Computed values

trigonal Y₃LuO₆ (P3m1), in the La₃LuO₆ lattice by LAK => computed VBM–CBM gap 4.29 eV
tetragonal ordered MnAl₀.₅In₀.₅ (P4/mmm) by HSE06 => magnetic moment 2.08 μB/atom
triclinic Sn₃Pb₅O₁₂ (P1), biaxially strained by +1% in the (001) plane by DD-r²SCANH+SOC => computed VBM–CBM gap 1.94 eV
tetragonal TiPd₂ (I4/mmm) by vdW-DF2 => computed VBM–CBM gap 0.00 eV
orthorhombic LaPd₂As₂ (Fmmm) by r2SCAN => V/N 19.6 Å³ per atom
orthorhombic ordered AlAs₀.₅Sb₀.₅ (Pmm2) by HSE06 => computed min. direct gap 1.260 eV
tetragonal HfTi₂Ru (P4/mmm) by PET-OMat-S (machine-learned potential) => C44 62.99 GPa, VRH Poisson's ratio 0.297, vL (polycrystal) 4.851 km/s, vt (polycrystal) 2.605 km/s, elastic Debye temperature θD 336.5 K
tetragonal KBTiO₄ (I4̄) by PBEsol+DMFT => largest local d moment surviving at long times in the paramagnet 0.038 Bohr magnetons, largest equal-time local magnetic moment of any d shell 1.237 Bohr magnetons